{"formula": "reaction cod* + O* → cyclo[CH2CH2CHCHCH2CHCHCH]* + OH* on Rh(211)", "case": "cod: 1,5-cyclooctadiene", "xc": "harmonic transition-state theory on r2SCAN+rVV10//rev-vdW-DF2", "remark": "the same calculation in rev-vdW-DF2 missed its lab check on barriers; the slab's lower magnetic state isn't used", "log10 of the forward rate constant in site⁻¹ s⁻¹ at 200 °C and unit coverages": -1.6, "log10 of the forward rate constant in site⁻¹ s⁻¹ at 300 °C and unit coverages": 0.9, "log10 of the forward rate constant in site⁻¹ s⁻¹ at 400 °C and unit coverages": 2.7, "common logarithm of the rate constant of the back reaction in s⁻¹ per site, at 300 °C and unit coverages": -4.6}
{"formula": "Ru(0001) (clean surface)", "case": "reaction [C6H5N]H* + SiH(NMe2)3 → [C6H5N]SiH(NMe2)2* + HNMe2 (SiH(NMe2)3 = tris(dimethylamino)silane) at a full inhibitor layer of aniline (bound by aniline → C6H6N* + ½ H2; 1.9 per nm²), 1.57 nm² cell, gas at 10 Pa", "xc": "transition-state theory on rev-vdW-DF2//r2SCAN+rVV10", "remark": "not checked against measurements; with estimated vibrations", "log10(k/s⁻¹) from the adsorbed state at 250 °C": 0.3}
{"formula": "Mo:ZrO₂, monoclinic P21/c, with Mo on 12.5% and compensating vacancies on 6.25% of the cation sites", "case": "stress-free, one quasi-random Zr26Mo4O64 cell", "xc": "r2SCAN+rVV10", "average effective coordination number of Mo": 4.5, "average bond length of Mo [Å]": 1.849, "average effective coordination number of Zr": 6.5, "average bond length of Zr [Å]": 2.133, "average effective coordination number of O": 2.9, "average bond length of O [Å]": 2.074}
{"formula": "electron-impact ion-pair formation from gas-phase PFCl₂ giving PCl₂⁺ and F⁻", "xc": "r2SCAN-D4//ωB97X-D3(BJ)", "remark": "not checked against measurements", "thermodynamic threshold (T = 0 K) [eV]": 10.31}
{"formula": "cubic aluminum arsenide", "case": "defect pair of a silicon substitutional on aluminum and hydrogen in an interstitial position, in its lowest form at each charge", "xc": "DD-r2SCAN", "remark": "not checked against measurements", "diagonal component of the isotropic elastic dipole tensor, P11 = P22 = P33 (charge state 0, positive for lattice expansion) [eV]": -0.9}
{"formula": "polar orthorhombic (Pca21) ZrO2 with Sr on 3.12% of the cation sites and compensating vacancies on 1.56% of the O sites", "case": "(001) film at -1% biaxial strain, one quasi-random Zr31SrO63 cell, single domain, axis 1 the long one and 3 along the polarization as counted from fluorite", "xc": "r2SCAN+rVV10", "remark": "not checked against measurements", "elastic constant C44 [GPa]": 86, "elastic constant C55 [GPa]": 87, "elastic constant C66 [GPa]": 122}
{"formula": "9R lithium", "sg": "R3̄m, #166", "xc": "GGA-PBEsol", "remark": "not checked against measurements", "product of bulk resistivity and electron mean free path for current along a, with constant mean free path [×10⁻¹⁶ Ω m²]": 9.66, "ρ₀λ product along c (constant mean free path approximation) [×10⁻¹⁶ Ω m²]": 9.51, "directionally averaged resistivity–mean free path product, constant-λ approximation [×10⁻¹⁶ Ω m²]": 9.61}
{"formula": "amorphous In-Ga-Zn-O (In:Ga:Zn = 1:4:1)", "case": "O atom (bonded to 1 In and 2 Ga at 1.88 to 2.11 Å), defect-free, quenched sample 2", "xc": "r2SCAN with semicore states", "remark": "such values missed their lab check; a learned potential made the glass", "C_Q (e²qQ/h) of ¹⁷O [MHz]": 5.06}
{"formula": "the gas-phase reaction Ru(C2H5)Cp(CO) + SiH3NHSiH3 → RuH(N(SiH3)2)(C2H5)Cp(CO)", "case": "second reactant: a molecular model of an imide bridge; surface modeled: silicon nitride", "xc": "ωB97X-D3(BJ)", "remark": "a species has a lower, rearranged form", "r(H···N) in the product (cleaved bond) [Å]": 2.24, "Mayer bond order (MBO) of the cleaved H–N bond in the product": 0.00, "newly formed Ru–H bond distance in the product [Å]": 1.57, "Ru–H Mayer bond order in the product (new bond)": 0.79, "newly formed Ru–N bond distance in the product [Å]": 2.11, "Ru–N Mayer bond order in the product (new bond)": 0.57}
{"formula": "an isolated pair of neutral F and Na atoms", "case": "lowest electronic state found, relative to the separate atoms", "xc": "scalar-relativistic PBE0", "remark": "not checked against measurements", "interaction energy at a separation of 0.1 Å [eV]": 7566.5, "interaction energy at a separation of 0.125 Å [eV]": 5307.7, "interaction energy at a separation of 0.15 Å [eV]": 3915.6, "interaction energy at a separation of 0.2 Å [eV]": 2366.4, "interaction energy at a separation of 0.25 Å [eV]": 1547.9, "interaction energy at a separation of 0.3 Å [eV]": 1045.6}
{"formula": "ruthenium monosilicide (RuSi)", "sg": "Pm3̄m, #221", "case": "hydrogen in an interstitial position", "xc": "r²SCAN", "Ω_rel (supercell size: 216 sites) [Å^3]": 5.1, "distance from the point-defect atom to the closest ruthenium atom [Å]": 1.67, "net atomic charge of the H defect atom from Bader analysis [e]": -0.44}
{"formula": "B-O bond cleavage in B(OH)₂-OSi(OH)₃ (a borosilicate glass cluster model) by F⁻ in aqueous solution", "case": "3 further explicit waters, etchant at 1 mol/L, associative path", "xc": "r2SCAN-D4/SMD//B3LYP-D4", "remark": "this method missed its lab check", "ΔG‡ at 25 °C (maximum rise in G from the reactants or any prior minimum) [kJ/mol]": 58.5, "lg(k/s⁻¹) per bond from Eyring theory at 25 °C and c(etchant) = 1 mol/L": 2.6}
{"formula": "surface reaction Hf(NH₂)Cl_ads → Hf(NH₂)_ads + Cl_ads on HfN(100), Hf/N termination", "xc": "RPBE//rev-vdW-DF2", "remark": "the program warned about an electronic state", "barrier height from the adsorbed reactant to the transition state [eV]": 1.13}
{"formula": "non-crystalline Ga-Zn oxide of metal composition Ga:Zn = 1:5", "case": "O atom (neighbours Ga at 1.85 Å (which has 3 O), Ga at 1.88 Å (4 O), Zn at 1.93 Å (4 O); 3.45 Å from the defect) at an O vacancy (charge +1; the missing O was bonded to 1 Ga and 2 Zn; nearest metals Ga at 1.8 Å, Zn at 2.0 Å, Zn at 2.7 Å, Zn at 2.8 Å and Zn at 2.8 Å)", "xc": "r²SCAN", "remark": "not checked against measurements; a learned potential made the glass; this form is never the stable one in HSE06", "A_iso(¹⁷O) [MHz]": -39.9, "principal ¹⁷O HFCC (smallest in magnitude) [MHz]": -30.5, "principal ¹⁷O hyperfine coupling constant of intermediate magnitude [MHz]": -30.6, "largest-magnitude principal value of the ¹⁷O hyperfine tensor [MHz]": -58.8}
{"formula": "InGaZnO₄ (amorphous, low density, 4.75 g/cm³)", "case": "Zn atom (bonded to 3 O and 1 H; to 4 O without the defect; 1.97 Å from the defect) at an O vacancy holding one H (charge +1; as H on metal; the missing O was bonded to 1 In and 3 Zn; nearest metals Zn at 1.9 Å, In at 1.9 Å, Zn at 2.0 Å, Zn at 3.1 Å and Zn at 3.2 Å)", "xc": "r²SCAN", "remark": "not checked against measurements; a learned potential made the glass; without the cell's charged background, about 0.2 eV higher per unit of positive charge; with the core hole its sign may differ", "initial-state ΔBE(Zn 1s) vs. the Zn mean in the defect-free film [eV]": 0.93, "Zn 1s binding energy shift in the initial-state approximation, relative to the same atom without the defect [eV]": 0.71}
{"formula": "Os₂Al₃ intermetallic", "sg": "I4/mmm, #139", "case": "stoichiometric crystal", "xc": "PBEsol + transition-state theory with r2SCAN vibrations", "remark": "the same calculation in r2SCAN missed its lab check on diffusion in compounds; a lower path may exist; uses lower magnetic states in which it wasn't relaxed", "Ea of Os net-transport diffusivity (not tracer) at 300 °C, ∥ c [eV]": 5.82, "log₁₀(Dc / cm² s⁻¹) for net Os transport at 100 °C (non-tracer)": -78.9, "log₁₀(Dc / cm² s⁻¹) for net Os transport at 300 °C (non-tracer)": -51.7, "log₁₀(Dc / cm² s⁻¹) for net Os transport at 400 °C (non-tracer)": -44.1}
{"formula": "reaction SiH2SiH2* → 2 SiH2* on Si/Ti-terminated C54-TiSi2(131) (axes a < b < c)", "xc": "rev-vdW-DF2", "remark": "this method missed its lab check; the saddle has no imaginary mode on a rigid slab; the barrier may be too low, as DFT didn't follow the whole path", "barrier height from the adsorbed reactant to the transition state [eV]": 0.19}
{"formula": "GaEt3 adsorbed on Si(100)-(2×1), with one F on each dimer atom", "case": "coverage 0.85 per nm², intact", "xc": "RPBE-D3//r2SCAN+rVV10", "remark": "not checked against measurements; at best metastable, as a reacted form is lower in r2SCAN+rVV10", "binding energy to the surface (negative if bound) [eV]": -0.38}
{"formula": "SiOₓ (amorphous, x = 1.75, cell formula Si₄₀O₇₀)", "case": "reaction Si-Si + HF → Si-F + H-Si of one molecule with one Si-Si bond, at one 2.29 Å bond picked for a low transition state, with the attacked Si bonded to 3 O and 1 Si, and the leaving Si to 3 O and 1 Si at angles of 100°, 109° and 120° to the bond, with the molecule beside it, before it reacts", "xc": "r2SCAN+rVV10", "remark": "the glass is a bond-switching model", "Si(attacked)–Si(leaving) distance [Å]": 2.29, "distance from the molecule-derived F to the attacked Si site [Å]": 2.53, "distance d(F–H) between the molecule's F and the H being transferred [Å]": 0.96, "Si···H distance (leaving atom to transferred atom) [Å]": 2.44}
{"formula": "C segregated to the coincidence interface between Mo(110) and body-centered cubic Ta(110)", "case": "one solute atom per 0.63 nm², matched at 9:8 surface cells, rotated by 19.5°, Ta strained by 1.1% and 1.1%", "xc": "GGA-PBEsol", "remark": "the same calculation in r2SCAN missed its lab check; an idealized interface, with no sites tried inside the Ta; an atom of the conductor has entered the other material", "ΔW_sep per solute atom (Rice-Wang), solute on the Ta fracture surface, negative for embrittlement [eV]": -1.38}
{"formula": "gas-phase dissociative electron attachment e⁻ + Ni(CO)2(CNMe) → Ni(CO)2 + CNMe⁻ (as loosely held pieces)", "case": "CNMe: methyl isocyanide", "xc": "PBE0-D3(BJ)//ωB97X-D3(BJ)", "remark": "not checked against measurements", "thermodynamic threshold (T = 0 K) [eV]": 1.92}
{"formula": "Mo(Ni) Σ3 (112)/[11̄0] symmetric tilt grain boundary, bcc Mo host with Ni at the boundary", "case": "one solute atom per 0.73 nm²", "xc": "RPBE", "remark": "the same calculation in r2SCAN missed its lab check", "ΔE_seg for the most stable segregation site, bulk Mo substitutional reference (negative = attractive) [eV]": -0.39}
{"formula": "lanthanum and tantalum co-doped Hf₀.₅Zr₀.₅O₂, monoclinic P21/c polymorph, 6.25% and 6.25% of cation sites respectively", "case": "clamped to the polar phase's (001) plane at 0% biaxial strain, in its own lowest orientation, one quasi-random Hf14Zr14La2Ta2O64 cell", "xc": "r2SCAN+rVV10", "Born effective charge Z* of La (average) [e]": 4.34, "Born effective charge Z* of Hf (average) [e]": 5.20, "Born effective charge Z* of Zr (average) [e]": 5.29, "Born effective charge Z* of Ta (average) [e]": 6.28, "Born effective charge Z* of O (average) [e]": -2.63}
{"formula": "amorphous Al₂O₃ with 7.2 OH/nm²", "case": "reaction [C6H6N]* + Mo(PhEt)2 → [C6H6N]Mo(PhEt)* + PhEt (Mo(PhEt)2 = bis(ethylbenzene)molybdenum) at a full inhibitor layer of aniline (bound by aniline + OH* → C6H6N* + H2O; 4.5 per nm²), less one molecule per cell,, 1.11 nm² cell", "xc": "HSE06-D3(BJ)//r2SCAN+rVV10", "remark": "not checked against measurements; from a constrained structure, not a true saddle; one patch of a glass that a learned potential made; the constraint may raise the top; the slab has a lower form", "saddle-point energy relative to the isolated reactants [eV]": 3.10, "activation barrier from the adsorbed state [eV]": 4.07}
{"formula": "dissociation of adsorbed CH₃CH(CH₃)O into adsorbed CH₃C(CH₃)O and H on Cu(111)", "xc": "RPBE//rev-vdW-DF2", "barrier height from the adsorbed reactant to the transition state [eV]": 1.15}
{"formula": "amorphous Si2N2O with 1.7 NH2, 3.4 OH and 3.4 NH per nm²", "case": "reaction Ge2H6 → Ge2H5* + H* (with the H going to the surface's N or O, opening one of the surface's Si-N bonds), 1.18 nm² cell, gas at 10 Pa", "xc": "transition-state theory on optB88-vdW//r2SCAN+rVV10", "remark": "r2SCAN+rVV10 missed its lab check on sticking probabilities; an unconfirmed saddle; its edge-sharing tetrahedra may be unusually reactive; one patch of a glass that a learned potential made; the product can fall back, so it assumes a further step that takes 1 s; the saddle may be that of another motion; the slab has a lower form; with estimated vibrations", "log10 of the net rate per site in s⁻¹ at 150 °C, ignoring competing reactions": -13.2, "log10 of the net rate per site in s⁻¹ at 250 °C, ignoring competing reactions": -12.9, "log10 of the net rate per site in s⁻¹ at 350 °C, ignoring competing reactions": -12.9, "log10 of the net rate per site in s⁻¹ at 450 °C, ignoring competing reactions": -12.9}
{"formula": "gas-phase ion-pair formation e⁻ + SbCl2(NHMe) → SbCl2⁻ + NHMe⁺ (rearranged) + e⁻", "xc": "PBE0-D3(BJ)//ωB97X-D3(BJ)", "remark": "not checked against measurements; a ground state's spin is unsure", "thermodynamic threshold (T = 0 K) [eV]": 6.84}
{"formula": "gaseous RuO2(OH)⁻", "case": "singlet, anion of: hydroxodioxoruthenium", "xc": "ωB97X-D3(BJ)", "ZPE correction [eV]": 0.526, "lowest harmonic vibrational frequency [cm⁻¹]": 213, "highest harmonic frequency ω_max [cm⁻¹]": 3840}
{"formula": "gas-phase ion-pair formation e⁻ + AlH2(NHtBu) → AlH(NHtBu)⁺ + H⁻ + e⁻", "xc": "B2GP-PLYP-D3(BJ)//ωB97X-D3(BJ)", "remark": "not checked against measurements", "thermodynamic threshold (T = 0 K) [eV]": 9.24}
{"formula": "amorphous HfO₂ with 6.7 OH/nm²", "case": "reaction MoO2Cl2 → MoO2Cl* + Cl* at a full inhibitor layer of trimethoxy(propyl)silane (bound by Si(nPr)(OMe)3 + H* → SiC5H13O2* + CH4O; 2.5 per nm²), less one molecule per cell,, 1.19 nm² cell", "xc": "ωB97M-V//r2SCAN+rVV10", "remark": "not checked against measurements; from a constrained structure, not a true saddle; one patch of a glass that a learned potential made", "saddle-point energy relative to the isolated reactants [eV]": -1.34, "activation barrier from the adsorbed state [eV]": 0.19, "change in transition-state energy on inhibition, inhibited minus uninhibited, most favourable site on each surface [eV]": 0.27}
{"formula": "polar orthorhombic (Pca21) ZrO2 with Gd on 6.25% of the cation sites, Sc on 6.25% of the cation sites and compensating vacancies on 3.12% of the O sites", "case": "stress-free, one quasi-random Zr28Gd2Sc2O62 cell, single domain, axis 1 the long one and 3 along the polarization as counted from fluorite", "xc": "GGA-PBEsol", "remark": "not checked against measurements; a more distorted form of the stress-free polar phase is lower", "e33 piezoelectric coefficient [C m⁻²]": -1.11, "e31 piezoelectric coefficient [C m⁻²]": -0.45, "e32 piezoelectric coefficient [C m⁻²]": -1.50, "e15 piezoelectric coefficient [C m⁻²]": -0.01, "e24 piezoelectric coefficient [C m⁻²]": 0.78}
{"formula": "the gas-phase reaction Ru(C6H6) + Si(OH)(NH2)3 → RuH(OSi(NH2)3)(C6H6)", "case": "second reactant: a molecular model of a silanol on nitride; surface modeled: silicon nitride", "xc": "transition-state theory with Eckart tunneling on PW6B95-D3(BJ)//ωB97X-D3(BJ) (ωB97X-V for some structures)", "remark": "not checked against measurements; another of the model's groups binds in the highest saddle, which may lie too low; needs a change of spin, so may be far slower; overstated, as the saddle lies below the reactants", "decadic logarithm of the infinite-pressure rate coefficient in cm³ s⁻¹ molecule⁻¹ for the singlet route at 100 °C": -9.6, "decadic logarithm of the infinite-pressure rate coefficient in cm³ s⁻¹ molecule⁻¹ for the singlet route at 200 °C": -9.6, "decadic logarithm of the infinite-pressure rate coefficient in cm³ s⁻¹ molecule⁻¹ for the singlet route at 300 °C": -10.2, "decadic logarithm of the infinite-pressure rate coefficient in cm³ s⁻¹ molecule⁻¹ for the singlet route at 400 °C": -11.0}